First-principles data

| Formula | Symmetry | Case | Functional | Remark | Result |
|---|---|---|---|---|---|
| wurtzite GaN | P6$_3$mc | Sc–F complex (Sc$_{Ga}$–F$_{i}$), in its lowest form at each charge | r2SCAN meta-GGA | not checked against measurements | P$_{min}$ (q = -1, E$_F$ at VBM), lowest principal value of the elastic dipole tensor P$_{ij}$ (P > 0 for expansion) 15.9 eV; intermediate principal component of the defect elastic dipole in charge state -1, Fermi energy at the valence-band maximum, positive for a defect that expands the host 16.7 eV; maximum principal elastic dipole, charge -1, E$_F$ − E$_{VBM}$ = 0 (positive for expansion) 16.8 eV |
| AlAs | F$\bar{4}$3m | in uniaxial strain normal to (110), lateral lattice held | r2SCAN meta-GGA | - | tensile Cauchy stress σ at a strain of 18% 15.6 GPa; tensile Cauchy stress σ at a strain of 21% 16.4 GPa; tensile Cauchy stress σ at a strain of 24% 16.8 GPa; tensile Cauchy stress σ at a strain of 27% 16.9 GPa; tensile Cauchy stress σ at a strain of 30% 16.7 GPa; tensile Cauchy stress σ at a strain of 33% 16.2 GPa |
| Si$_2$CN$_4$ | Aea2 | substitutional Ru impurity at the Si site (Ru$_{Si}$) | r2SCAN meta-GGA | this charge state isn't settled | minimum Ru–N interatomic distance in charge state +2 1.83 Å; Ru displacement from the ideal lattice site, charge state +2 0.15 Å; minimum Ru–N interatomic distance in charge state -2 2.04 Å; Ru displacement from the ideal lattice site, charge state -2 0.49 Å; minimum Ru–N interatomic distance in charge state -3 1.96 Å; Ru displacement from the ideal lattice site, charge state -3 0.81 Å |
| gas-phase abstraction Si(CH3)3(N(CH3)2) + CF3 → Si(CH2)(CH3)2(N(CH3)2) + CHF3 | - | - | PBE0-D3(BJ)//ωB97X-D3(BJ) | - | 298 K reaction enthalpy -15.1 kJ/mol |